The (100) surface of B2NP (P-4m2) (13.0 Å film) was studied in DFT-LDA, where its valence band maximum below the vacuum level equals 5.2 eV.